First-principles data

amorphous indium-zinc oxide (1:2 In:Zn), O vacancy (charge +1; the missing O was bonded to 2 In and 2 Zn; nearest metals In at 2.0 Å, Zn at 2.3 Å, Zn at 2.5 Å, In at 2.7 Å and Zn at 3.2 Å) | r²SCAN (remark: not checked against measurements; a learned potential made the glass; it may ionize in a larger cell; this form is never the stable one in HSE06) | In, Ga and H hyperfine-induced ESR width (SD of the full spectrum about its centre): 196.8 mT | RMS field spread σB of the whole In, Ga and H EPR hyperfine pattern about its center of gravity (largest single-nucleus contribution excluded): 13.6 mT | spin participation ratio (as a fraction of a cell of about 160 atoms): 0.077
a-In–Ga–Zn–O with cation ratio In:Ga:Zn = 5:1:6, O vacancy (charge +1; the missing O was bonded to 2 In and 2 Zn; nearest metals In at 2.0 Å, Zn at 2.1 Å, In at 2.2 Å, Zn at 2.6 Å and Ga at 3.6 Å) | HSE06 on r²SCAN geometries (remark: not checked against measurements; a learned potential made the glass; this form is never the stable one in HSE06) | In, Ga and H hyperfine-induced ESR width (SD of the full spectrum about its centre): 428.6 mT | RMS field spread σB of the whole In, Ga and H EPR hyperfine pattern about its center of gravity (largest single-nucleus contribution excluded): 28.1 mT | spin participation ratio (as a fraction of a cell of about 160 atoms): 0.031